First-principles data

low-cristobalite SiO2(101) (single-silanol coverage: 4.9 nm⁻²), band of the torsion of OH bonded to Si (one mode per cell) at the reacting site after the step Ge-O-H* + HfCl4 → Ge-O-HfCl3* + HCl (earlier: GeCl4 binds at O-H and loses Cl as HCl, then H2O replaces the grafted group's Cl with OH, releasing HCl (three times)), 1.6 nm² cell / r2SCAN+rVV10 (remark: not checked against measurements; the product may have lower forms; less sure, as it couples to atoms that were held) / IR intensity per cell from the dynamic dipole normal to the surface 14 km/mol
Si(111), with one OH on each top Si atom, band of the antisymmetric Si-O stretch of O bonded to two Si (one mode per cell) at the reacting site after the step O-H* + SiMe3(NMe2) → O-SiMe3* + HNMe2, 1.2 nm² cell / r2SCAN+rVV10 (remark: not checked against measurements; an idealized termination; the product may have lower forms) / IR intensity per cell from the dynamic dipole normal to the surface 300 km/mol
OH-terminated α-Al2O3(0001) with 15.3 bridging OH nm⁻², band of the O-H stretch of weakly hydrogen-bonded OH bonded to two Al (the higher in wavenumber of 2 such; one mode per cell) at the reacting site before the step O-SiMe3* + ZnEt2 → O-ZnEt* + SiMe3Et (earlier: SiMe3(NMe2) binds at O-H and loses NMe2 as HNMe2), 1.4 nm² cell / DFT (PBEsol) (remark: not checked against measurements) / IR intensity per cell from the dynamic dipole normal to the surface 61 km/mol
β-Si3N4(0001) functionalized with NH2 at 6.0/nm² and NH at 6.0/nm², band of the Si-Cl stretch of Cl bonded to Si (one mode per cell) at the reacting site after the step N-H* + SiMe3Cl → N-SiMe2Cl* + CH4, 1.5 nm² cell / r2SCAN+rVV10 (remark: not checked against measurements; the product may have lower forms; less sure, as it couples to atoms that were held) / IR intensity per cell from the dynamic dipole normal to the surface 6.8 km/mol
(-111) facet of monoclinic HfO2 hydroxylated to 2.3 terminal and 2.3 bridging OH sites per nm², band of the antisymmetric Hf-O stretch of O bonded to three Hf and Mo (mixed with the Hf-O stretch of OH bonded to two Hf; the higher in wavenumber of 2 such; one mode per cell) at the reacting site after the step O-H* + MoF6 → O-MoF5* + HF, 1.3 nm² cell / r2SCAN+rVV10 (remark: not checked against measurements; other bonds also changed, which the equation doesn't show; the product may have lower forms; less sure, as it couples to atoms that were held) / IR intensity per cell from the dynamic dipole normal to the surface 8.6 km/mol
Ru(0001) with 0.25 ML of O in hcp hollows, (2×2), band of the torsion of CH3 bonded to N (4 modes per cell) at the reacting site after the step Ti(NMe2)4 → Ti(NMe2)3* + NMe2*, 1.0 nm² cell / r2SCAN+rVV10 (remark: not checked against measurements; the product may have lower forms) / IR intensity per cell from the dynamic dipole normal to the surface 13 km/mol
pristine Ge(001)(2×1), band of the Si-C stretch of CH3 bonded to Si (mixed with the wag of SiH2 bonded to C and Ge; one mode per cell) at the reacting site after the step SiH3CH3(g) → SiH2CH3* + H* (at the two atoms of one dimer (bare Ge and bare Ge)), 2.6 nm² cell / r2SCAN+rVV10 (remark: not checked against measurements; the product may have lower forms) / IR intensity per cell from the dynamic dipole normal to the surface 13 km/mol
bare hexagonal La2O3(0001), band of the umbrella of CH3 bonded to Si (3 modes per cell) at the reacting site after the step SiMe3(NMe2) → SiMe3* + NMe2*, 1.2 nm² cell / r2SCAN+rVV10 (remark: not checked against measurements; the product may have lower forms) / IR intensity per cell from the dynamic dipole normal to the surface 13 km/mol
adsorbate-free Ir(111), band of the bend of IrH bonded to 9 Ir and Si (the lower in wavenumber of 2 such; one mode per cell) at the reacting site after the step SiH3* → SiH2* + H* (earlier: SiH4 dissociates at its bond to H), 1.0 nm² cell / DFT (PBEsol) (remark: not checked against measurements; one H had left the Si atom beforehand, which the equation doesn't show; the product may have lower forms) / IR intensity per cell from the dynamic dipole normal to the surface 0.0 km/mol
amorphous InGaZnO4 with 6.9 OH per nm², band of the antisymmetric deformation of SiH3 bonded to O (mixed with the umbrella of SiH3 bonded to O; Si-O stretch of O bonded to Ga and Si; the higher in wavenumber of 2 such; one mode per cell) at the reacting site before the step O-SiH3* + H2O → O-SiH2(OH)* + H2 (earlier: SiH3(NiPr2) binds at O-H and loses NiPr2 as HNiPr2), 1.2 nm² cell / r2SCAN+rVV10 (remark: not checked against measurements; one small patch, and a learned potential made the glass) / IR intensity per cell from the dynamic dipole normal to the surface 3.8 km/mol
adsorbate-free Mo(110), band of the symmetric Mo-N stretch of NH bonded to C and two Mo (mixed with the skeletal bend at C bonded to two C, Mo and N; one mode per cell) at the reacting site after the step aniline → NHPh* + H* (aniline dissociates at a bond to H), 1.1 nm² cell / r2SCAN+rVV10 (remark: not checked against measurements; the product may have lower forms) / IR intensity per cell from the dynamic dipole normal to the surface 0.4 km/mol
NH2/H-terminated AlN(10-10) (one NH2 on each surface Al, one H on each surface N), band of the twist of NH2 bonded to Al and Hf (mixed with the bend of NH bonded to three Al; wag of NH2 bonded to Al and Hf; one mode per cell) at the reacting site after the step N-H* + HfCl4 → N-HfCl3* + HCl, 0.9 nm² cell / DFT (PBEsol) (remark: not checked against measurements; the product may have lower forms; rough, from few k-points) / in-plane IR intensity per cell (x + y) 22 km/mol
Si0.5Ge0.5(100) with each dimer bearing OH at its Si end and H at its Ge end, on alternating sides from dimer to dimer along the row, band of the Ge-H stretch of GeH bonded to three Si (one mode per cell) at the reacting site after the step O-H* + HfCl4 → O-HfCl3* + HCl, 1.2 nm² cell / r2SCAN+rVV10 (remark: not checked against measurements; one random arrangement of the alloy; the product may have lower forms) / IR intensity per cell from the dynamic dipole normal to the surface 16 km/mol
clean MgO(100), band of the Mg-N stretch of N bonded to two C and Mg (mixed with the skeletal bend at N bonded to two C and Mg; motion of the slab's own bonds; one mode per cell) at the reacting site after the step SiMe3(NMe2) → SiMe3* + NMe2*, 1.4 nm² cell / rev-vdW-DF2 (remark: not checked against measurements; the product may have lower forms; less sure, as it couples to atoms that were held) / IR intensity per cell from the dynamic dipole normal to the surface 36 km/mol